Computed values

| Crystal | Space group | System | Functional | Remark | Result |
|---|---|---|---|---|---|
| low-pressure Mg3BN3 | - | biaxial ε_∥ = +0.5%, (11-20) plane | HSE06 | - | strain normal to the (11-20) plane -0.432 % |
| Ag2BrI | P42cm | - | HSE06+D3(BJ) | doubtful: it relaxed to a cell whose proportions differ from the given one's by over 8% | volume 30 Å³ per atom |
| Ta2W5 | R-3m | - | EAM (force field) | - | volume 16 Å³ per atom |
| SnSTe | C2/m | - | r2SCAN+rVV10 | - | mean distance from the Sn site to its first shell of neighbours 2.628 Å |